DFT results

At the ωB97M-V/SMD//B3LYP-D4 with no outer waters level, aqueous [Hf(OH)(H2O)7]³⁺ (dodecahedral, singlet) shows an E_HOMO of -11.580 eV, a LUMO level (possibly a diffuse orbital) of 0.264 eV, a continuum solvation energy of -1907.9 kJ mol⁻¹ and a dipole moment about the center of mass of 10.17 D. According to ωB97M-V/SMD//B3LYP-D4 with no outer waters, aqueous [Zn(C2H8N2)(H2O)4]²⁺ (octahedral, singlet, ligand bound by 2 amine N; ligand, in any protonation state: ethylenediamine) has an E_HOMO of -10.346 eV, a LUMO level (possibly a diffuse orbital) of 0.427 eV, a continuum solvation energy of -844.1 kJ mol⁻¹ and a dipole moment about the center of mass of 5.54 D. At the ωB97M-V/SMD//B3LYP-D4 with no outer waters level, the [Ga(H2PO4)(OH)(H2O)4]⁺ cation in water (octahedral, singlet, ligand bound by 1 phosphoryl O, protonated at phosphoryl O ×2; ligand, in any protonation state: phosphate) shows an E_HOMO of -10.955 eV, a LUMO level (possibly a diffuse orbital) of 0.322 eV, a continuum solvation energy of -414.0 kJ mol⁻¹ and a dipole moment about the center of mass of 16.19 D. At the ωB97M-V/SMD//B3LYP-D4 with no outer waters level, aqueous [Ga(NH3)2(OH)(H2O)3]²⁺ (octahedral, singlet) shows an E_HOMO of -10.951 eV, a LUMO level (possibly a diffuse orbital) of 0.249 eV, a continuum solvation energy of -955.3 kJ mol⁻¹ and a dipole moment about the center of mass of 10.46 D. At the ωB97M-V/SMD//B3LYP-D4 with no outer waters level, the water-solvated [Cu(CHO2)(H2O)2] complex (distorted T-shaped, singlet, ligand bound by 1 carboxyl O; ligand, in any protonation state: formate) shows an E_HOMO of -8.666 eV, a LUMO level (possibly a diffuse orbital) of 0.619 eV, a continuum solvation energy of -87.2 kJ mol⁻¹ and a net dipole moment of 9.39 D. At the ωB97M-V/SMD//B3LYP-D4 with no outer waters level, aqueous [TiOCl2(OH)(H2O)2]⁻ (distorted octahedral, singlet) shows an E_HOMO of -9.844 eV, a LUMO level (possibly a diffuse orbital) of 0.636 eV, a continuum solvation energy of -319.0 kJ mol⁻¹ and a dipole moment about the center of mass of 13.49 D. At the ωB97M-V/SMD//B3LYP-D4 with no outer waters level, aqueous [Al(C2H4NO2)(OH)(H2O)3]⁺ (octahedral, singlet, ligand bound by 1 amine N and 1 carboxyl O; ligand, in any protonation state: glycinate) shows an E_HOMO of -10.389 eV, a LUMO level (possibly a diffuse orbital) of 0.434 eV, a continuum solvation energy of -388.7 kJ mol⁻¹ and a dipole moment about the center of mass of 10.84 D. At the ωB97M-V/SMD//B3LYP-D4 with no outer waters level, the water-solvated [NbO(O2)(OH)(H2O)3] complex (distorted pentagonal bipyramidal, singlet, ligand bound by 2 O; ligand, in any protonation state: peroxide) shows an E_HOMO of -9.162 eV, a LUMO level (possibly a diffuse orbital) of 0.630 eV, a continuum solvation energy of -217.3 kJ mol⁻¹ and a net dipole moment of 14.41 D. At the ωB97M-V/SMD//B3LYP-D4 with no outer waters level, [Ru(HSO4)(H2O)5]²⁺ dissolved in water (octahedral, doublet, ligand bound by 1 sulfuryl O, protonated at sulfuryl O; ligand, in any protonation state: sulfate) shows an E_HOMO of -10.554 eV, a LUMO level (possibly a diffuse orbital) of -1.809 eV, a continuum solvation energy of -1143.7 kJ mol⁻¹ and a dipole moment about the center of mass of 27.76 D. At the ωB97M-V/SMD//B3LYP-D4 with no outer waters level, [Ti(C4H3O6)(OH)2(H2O)]- (solvent: water) (distorted octahedral, singlet, ligand bound by 1 alcohol O and 2 carboxyl O, protonated at alcohol O; ligand, in any protonation state: L-tartrate) shows an E_HOMO of -9.585 eV, a LUMO level (possibly a diffuse orbital) of 0.508 eV, a continuum solvation energy of -308.0 kJ mol⁻¹ and a dipole moment about the center of mass of 7.03 D. At the ωB97M-V/SMD//B3LYP-D4 with no outer waters level, [RuO4]- (solvent: water) (tetrahedral, doublet) shows an E_HOMO of -8.654 eV, a LUMO level (possibly a diffuse orbital) of -1.601 eV, a continuum solvation energy of -239.5 kJ mol⁻¹ and a dipole moment about the center of mass of 0.01 D. According to ωB97M-V/SMD//B3LYP-D4 with no outer waters, the water-solvated [BF(OH)2] complex (trigonal planar, singlet) has an E_HOMO of -12.133 eV, a LUMO level (possibly a diffuse orbital) of 0.600 eV, a continuum solvation energy of -51.1 kJ mol⁻¹ and a net dipole moment of 5.13 D. According to ωB97M-V/SMD//B3LYP-D4 with no outer waters, aqueous [Mn(C2H7NO)(H2O)4]²⁺ (octahedral, sextet, ligand bound by 1 alcohol OH and 1 amine N, protonated at coordinated alcohol O; ligand, in any protonation state: ethanolamine) has an E_HOMO of -9.288 eV, a LUMO level (possibly a diffuse orbital) of 0.385 eV, a continuum solvation energy of -834.3 kJ mol⁻¹ and a dipole moment about the center of mass of 5.66 D. At the ωB97M-V/SMD//B3LYP-D4 with no outer waters level, [VO2(C2H4NO2)(OH)]- (solvent: water) (distorted trigonal bipyramidal, singlet, ligand bound by 1 amine N and 1 carboxyl O; ligand, in any protonation state: glycinate) shows an E_HOMO of -10.011 eV, a LUMO level (possibly a diffuse orbital) of 0.559 eV, a continuum solvation energy of -311.1 kJ mol⁻¹ and a dipole moment about the center of mass of 8.86 D. At the ωB97M-V/SMD//B3LYP-D4 with no outer waters level, [CoCl3(H2O)3]- (solvent: water) (distorted octahedral, quartet) shows an E_HOMO of -9.208 eV, a LUMO level (possibly a diffuse orbital) of 0.648 eV, a continuum solvation energy of -262.6 kJ mol⁻¹ and a dipole moment about the center of mass of 9.06 D. According to ωB97M-V/SMD//B3LYP-D4 with no outer waters, the [In(C3H5NO2S)(H2O)4]⁺ cation in water (distorted octahedral, singlet, ligand bound by 1 amine N and 1 thiol S; ligand, in any protonation state: L-cysteinate) has an E_HOMO of -8.850 eV, a LUMO level (possibly a diffuse orbital) of 0.090 eV, a continuum solvation energy of -511.9 kJ mol⁻¹ and a dipole moment about the center of mass of 27.61 D. At the ωB97M-V/SMD//B3LYP-D4 with no outer waters level, aqueous [Ru(OH)3(H2O)3] (octahedral, doublet) shows an E_HOMO of -8.108 eV, a LUMO level (possibly a diffuse orbital) of 0.448 eV, a continuum solvation energy of -181.3 kJ mol⁻¹ and a net dipole moment of 6.77 D. At the ωB97M-V/SMD//B3LYP-D4 with no outer waters level, the [Au(C2H3N3)(H2O)]⁺ cation in water (linear, singlet, ligand bound by 1 ring N, protonated at ring N; ligand, in any protonation state: 1,2,4-triazole) shows an E_HOMO of -10.183 eV, a LUMO level (possibly a diffuse orbital) of 0.635 eV, a continuum solvation energy of -269.9 kJ mol⁻¹ and a dipole moment about the center of mass of 5.30 D. At the ωB97M-V/SMD//B3LYP-D4 with no outer waters level, aqueous [Cr(NH3)5(H2O)]³⁺ (octahedral, quartet) shows an E_HOMO of -11.892 eV, a LUMO level (possibly a diffuse orbital) of 0.226 eV, a continuum solvation energy of -1830.9 kJ mol⁻¹ and a dipole moment about the center of mass of 1.52 D. According to ωB97M-V/SMD//B3LYP-D4 with no outer waters, [NiF3(OH)(H2O)2]²⁻ in aqueous solution (distorted octahedral, triplet) (remark: a species may have a lower form) has an E_HOMO of -9.256 eV, a LUMO level (possibly a diffuse orbital) of 0.968 eV, a continuum solvation energy of -896.9 kJ mol⁻¹ and a dipole moment about the center of mass of 4.15 D. According to ωB97M-V/SMD//B3LYP-D4 with no outer waters, [Pt(C3H4N2)(H2O)3]²⁺ dissolved in water (square planar, singlet, ligand bound by 1 ring N, protonated at ring N; ligand, in any protonation state: imidazole) has an E_HOMO of -9.559 eV, a LUMO level (possibly a diffuse orbital) of 0.291 eV, a continuum solvation energy of -854.8 kJ mol⁻¹ and a dipole moment about the center of mass of 2.65 D. At the ωB97M-V/SMD//B3LYP-D4 with no outer waters level, [NbOF4(H2O)]- (solvent: water) (distorted octahedron, spin multiplicity 1) shows an E_HOMO of -11.468 eV, a LUMO level (possibly a diffuse orbital) of 0.815 eV, a continuum solvation energy of -273.9 kJ mol⁻¹ and a dipole moment about the center of mass of 7.27 D. According to ωB97M-V/SMD//B3LYP-D4 with no outer waters, the [Cu(C2H3O3)(H2O)4]⁺ cation in water (octahedral, doublet, ligand bound by 1 alcohol OH and 1 carboxyl O, protonated at coordinated alcohol O; ligand, in any protonation state: glycolate) has an E_HOMO of -10.310 eV, a LUMO level (possibly a diffuse orbital) of -0.788 eV, a continuum solvation energy of -426.6 kJ mol⁻¹ and a dipole moment about the center of mass of 20.72 D. According to ωB97M-V/SMD//B3LYP-D4 with no outer waters, the [Ni(C5H10NO2S)(H2O)3]⁺ cation in water (octahedral, triplet, ligand bound by 1 amine N, 1 carboxyl O and 1 thioether S; ligand, in any protonation state: L-methioninate) has an E_HOMO of -8.964 eV, a LUMO level (possibly a diffuse orbital) of 0.560 eV, a continuum solvation energy of -373.8 kJ mol⁻¹ and a dipole moment about the center of mass of 16.49 D.